In2GaAs2Sb (space group P3m1), neutral Sb antisite on the Ga site (Sb(Ga)) (next to 3 As and 1 Sb), 36-atom cell | PBEsol | calculated highest occupied to lowest unoccupied eigenvalue gap: 0.000 eV
Ga2B3N2P3 (space group Cm) | PBEsol | average volume per atom: 12.2 Å3/atom
FeOCl-type ZrNI, nanosheet, 2 layers | PBE+D3(BJ) | energy of cleavage: 0.28 J/m2
Si3GeSn2 (space group I-4m2) | PBEsol | isotropic shear modulus μ (Hill approximation): 42.54 GPa | VRH Young's modulus: 105.4 GPa | c11: 129.8 GPa | c12: 24.53 GPa | c13: 46.81 GPa
NbWMo2S8 (space group P1) | PBE+rVV10L | average DOS within approximately ±0.4 eV of the Fermi level: 0.239 states/eV per atom
Hf2VS6 (space group C2/m), nanosheet, 2 layers | PBE+D3(BJ) | average DOS within approximately ±0.2 eV of the Fermi level: 0.458 states/eV per atom | near-E_F spin polarization: 97.27 % | highest spin magnetic moment among all atomic sites: 0.984 Bohr magnetons
spinel CdCr2O4, substitutional In on the Cd site (In(Cd)), 1 in 4 | PBEsol | substitution energy E_sub: 0.46 eV
B2CSe, nanosheet | revTPSS (remark: doubtful) | valence band maximum below the vacuum level: 3.87 eV